Computed values

Crystal	System	Method	Remark	Oxygen K-edge photoabsorption cross section at peak 1 of 2 [Mb]	Cross section at the 2nd of 2 maxima in the O K-edge NEXAFS [Mb]
reduced-density amorphous InGaZnO$_{4}$ (ρ = 4.75 g cm⁻³)	O atom (neighbours In at 2.08 Å (which has 5 O), In at 2.09 Å (6 O), In at 2.12 Å (5 O)), sample 6, generated by quenching, no defect introduced, smeared by 1 eV, energy axis anchored to the peak position measured for ZnO	LAK with a full core hole on r2SCAN geometries	not checked against measurements; a learned potential made the glass	0.81	0.91